Simulation summary

[r²SCAN] BaPt2B2 (space group Cmcm): atomic volume = 19.8 Å^3/atom
[r²SCAN+rVV10] orthorhombic BaHfSe₃ (space group Pnma): atomic volume = 27.6 Å^3/atom
[HSE06] triclinic Bi₂TaSbO₈ (space group P1̄): atomic volume = 13.7 Å^3/atom
[GGA-PBEsol] rhombohedral LiSnBr₃ (space group R3c): atomic volume = 28.3 Å^3/atom